Task: estimate the r²SCAN result for a (100) slab of InP4N7 (Pmn21) (P-terminated, with N beneath and, on the other side, InN-terminated, with P beneath).
Answer: average surface energy of the two slab faces 1.52 J m⁻² and isotropic part of the mean tensile surface stress 1.3 N/m

Q: What does r²SCAN give for a (0001) slab of TbPdAl (P-62m) (Tb3Pd-terminated, with Pd2Al3 beneath and, on the other side, Pd2Al3-terminated, with Tb3Pd beneath)?
A: The average surface energy of the two slab faces is 1.60 J m⁻² and the isotropic part of the mean tensile surface stress is 0.6 N/m.

Task: estimate the r²SCAN result for the (0001) surface of YZnGa (P63/mmc) (ending in ZnGa over Y and, on the other side, ending in Y over ZnGa).
Answer: average surface energy of the two slab faces 1.40 J m⁻² and isotropic part of the mean tensile surface stress 0.3 N/m

Task: estimate the r²SCAN result for the (110) surface of Ca2SiF8 (C2/m) (ending in F over F and Si and, on the other side, ending in F over Ca).
Answer: average surface energy of the two slab faces 0.62 J m⁻² and isotropic part of the mean tensile surface stress 0.0 N/m

Q: What does r²SCAN give for a (100) slab of D03 Fe3Ga (Fm-3m) (terminated by 2 Fe, with FeGa beneath and, on the other side, FeGa-terminated, with 2 Fe beneath)?
A: The average surface energy of the two slab faces is 2.01 J m⁻² and the isotropic part of the mean tensile surface stress is 2.6 N/m.

Task: estimate the r²SCAN result for a (10-10) slab of ErAl2Ge2 (P-3m1) (Er-terminated, with AlGe beneath and, on the other side, AlGe-terminated, with AlGe beneath).
Answer: average surface energy of the two slab faces 1.00 J m⁻² and isotropic part of the mean tensile surface stress 0.6 N/m

Q: What does r²SCAN give for the (10-10) surface of Nb3Se4 (P63/m) (ending in Nb over Se and, on the other side, ending in Se over 2 Se)?
A: The average surface energy of the two slab faces is 0.63 J m⁻² and the isotropic part of the mean tensile surface stress is 0.9 N/m.

Q: What does r²SCAN give for a (001) slab of Y3HfRh4 (P4/mmm) (terminated by half a layer of Y, with Rh beneath)?
A: The average surface energy of the two slab faces is 1.68 J m⁻² and the isotropic part of the mean tensile surface stress is 3.4 N/m.

Task: estimate the r²SCAN result for a (001) slab of YMn8Fe4 (Cm) (terminated by 2 Fe, with Y beneath and, on the other side, terminated by 2 Mn, with 2 Mn and 2 Fe beneath).
Answer: average surface energy of the two slab faces 1.80 J m⁻² and isotropic part of the mean tensile surface stress 0.9 N/m

Q: What does r²SCAN give for a (101) slab of EuPd2P2 (I4/mmm) (Pd-terminated, with P beneath and, on the other side, Eu-terminated, with Pd beneath)?
A: The average surface energy of the two slab faces is 1.14 J m⁻² and the isotropic part of the mean tensile surface stress is 1.1 N/m.

Q: What does r²SCAN give for a (10-1) slab of YZr4O9 (P1) (terminated by half a layer of O, with 2 O and Zr beneath and, on the other side, terminated by half a layer of O, with 4 O beneath)?
A: The average surface energy of the two slab faces is 0.86 J m⁻² and the isotropic part of the mean tensile surface stress is 1.9 N/m.

Q: What does r²SCAN+rVV10 give for a (110) slab of AgCuIn2Te4 (I-4) (CuInTe2-terminated, with Te beneath and, on the other side, Te-terminated, with AgIn beneath)?
A: The average surface energy of the two slab faces is 0.43 J m⁻² and the isotropic part of the mean tensile surface stress is 0.4 N/m.

Q: What does r²SCAN give for a (100) slab of Sr2Au3Ga4Si (P-4m2) (SrAuGa2Si-terminated, with SrAu2Ga2 beneath and, on the other side, SrAu2Ga2-terminated, with SrAuGa2Si beneath)?
A: The average surface energy of the two slab faces is 0.83 J m⁻² and the isotropic part of the mean tensile surface stress is 1.3 N/m.

Q: What does r²SCAN give for the (111) surface of VTc (Pm-3m) (ending in Tc over V and, on the other side, ending in V over Tc)?
A: The average surface energy of the two slab faces is 3.48 J m⁻² and the isotropic part of the mean tensile surface stress is 2.5 N/m.

Task: estimate the r²SCAN result for a (110) slab of Y6Pt13Al4 (Im-3m) (terminated by 2 Al, with Pt beneath and, on the other side, Pt-terminated, with 4 Pt beneath).
Answer: average surface energy of the two slab faces 1.73 J m⁻² and isotropic part of the mean tensile surface stress 1.1 N/m

Task: estimate the r²SCAN result for a (100) slab of La3Co2Al3 (C2/m) (LaAl-terminated, with Al beneath and, on the other side, Al-terminated, with La beneath).
Answer: average surface energy of the two slab faces 0.79 J m⁻² and isotropic part of the mean tensile surface stress 1.1 N/m